Calculations on tetragonal Sn4Pd15Fe (P4/mmm) with r2SCAN + SOC yield a MCA constant of -0.28 MJ/m³ and a MAE of -0.54 meV per magnetic atom. With r2SCAN + SOC, we obtain for tetragonal Cu2Ni9Fe (P4/mmm) a MCA constant of -0.24 MJ/m³ and a MAE of -0.020 meV per magnetic atom. With r2SCAN + SOC, we obtain for ScHf4Co5 (P4/mmm) a MCA constant of 1.28 MJ/m³, a MAE of 0.25 meV per magnetic atom, a μ₀H_K of 11 T, a hardness parameter κ of 4.25 and an upper bound on (BH)_max of 18 kJ/m³. With r2SCAN + SOC, we obtain for tetragonal Al2ZnCr (P4/mmm) a MCA constant of -0.059 MJ/m³ and a MAE of -0.021 meV per magnetic atom. Calculations on monoclinic NiFeAs4 (P2/m) with r2SCAN + SOC yield a MCA constant of 0.084 MJ/m³ and a MAE of 0.049 meV per magnetic atom. Calculations on Cr5Al (Cmmm) with r2SCAN + SOC yield a MCA constant of 0.010 MJ/m³, a MAE of 0.0010 meV per magnetic atom, a μ₀H_K of 0.060 T and an upper bound on (BH)_max of 18 kJ/m³. Calculations on triclinic C30H24MnN4O8 (P-1) with r2SCAN + SOC yield a MCA constant of 0.0016 MJ/m³ and a MAE of 0.0065 meV per magnetic atom. Calculations on tetragonal RuNiCr2 (I4/mmm) with r2SCAN + SOC yield a MCA constant of -0.015 MJ/m³ and a MAE of -0.0023 meV per magnetic atom. Calculations on rhombohedral Ga3Co8Mn4Si (R-3m) with r2SCAN + SOC yield a MCA constant of 0.0041 MJ/m³ and a MAE of 0.0004 meV per magnetic atom. Calculations on trigonal Ni3Ba2 (P-3m1) with r2SCAN + SOC yield a MCA constant of 0.023 MJ/m³ and a MAE of 0.0064 meV per magnetic atom. Calculations on hexagonal Pt3Co13 (P-6m2) with r2SCAN + SOC yield a MCA constant of 1.21 MJ/m³, a MAE of 0.11 meV per magnetic atom, a μ₀H_K of 1.9 T, a hardness parameter κ of 0.77 and an upper bound on (BH)_max of 511 kJ/m³. Calculations on tetragonal Ru2MnV (P4/mmm) with r2SCAN + SOC yield a MCA constant of -0.39 MJ/m³ and a MAE of -0.13 meV per magnetic atom. With r2SCAN + SOC, we obtain for monoclinic Ga2Co4Sc3 (C2/m) a MCA constant of 0.26 MJ/m³, a MAE of 0.058 meV per magnetic atom, a μ₀H_K of 1.6 T, a hardness parameter κ of 1.42 and an upper bound on (BH)_max of 32 kJ/m³. Calculations on V2Br3Cl (C2/m) with r2SCAN + SOC yield a MCA constant of 0.021 MJ/m³ and a MAE of 0.0097 meV per magnetic atom. With r2SCAN + SOC, we obtain for trigonal VSnSbO6 (P-31c) a MCA constant of -0.12 MJ/m³ and a MAE of -0.075 meV per magnetic atom. With r2SCAN + SOC, we obtain for trigonal Ti5MnS10 (P-3m1) a MCA constant of -0.16 MJ/m³ and a MAE of -0.30 meV per magnetic atom. Calculations on Zr4TiZn3 (P4/mmm) with r2SCAN + SOC yield a MCA constant of 0.045 MJ/m³ and a MAE of 0.043 meV per magnetic atom. Calculations on orthorhombic Ru3V2Ge (Cmmm) with r2SCAN + SOC yield a MCA constant of 0.070 MJ/m³ and a MAE of 0.017 meV per magnetic atom. Calculations on hexagonal AlRu3La2 (P63/mmc) with r2SCAN + SOC yield a MCA constant of 1.45 MJ/m³ and a MAE of 0.35 meV per magnetic atom. Calculations on monoclinic AgPd8Ni2 (C2/m) with r2SCAN + SOC yield a MCA constant of 0.45 MJ/m³, a MAE of 0.23 meV per magnetic atom, a μ₀H_K of 3.5 T, a hardness parameter κ of 2.31 and an upper bound on (BH)_max of 21 kJ/m³. Calculations on Y3Cr2N6 (C2/m) with r2SCAN + SOC yield a MCA constant of 0.13 MJ/m³ and a MAE of 0.054 meV per magnetic atom. With r2SCAN + SOC, we obtain for tetragonal AgPt4Fe3 (P4/mmm) a MCA constant of 5.51 MJ/m³, a MAE of 1.3 meV per magnetic atom, a μ₀H_K of 12 T, a hardness parameter κ of 2.37 and an upper bound on (BH)_max of 245 kJ/m³. With r2SCAN + SOC, we obtain for trigonal Co3Fe2Ge (P-3m1) a MCA constant of -0.23 MJ/m³ and a MAE of -0.020 meV per magnetic atom. Calculations on orthorhombic MnVTi (Imma) with r2SCAN + SOC yield a MCA constant of 0.27 MJ/m³ and a MAE of 0.036 meV per magnetic atom.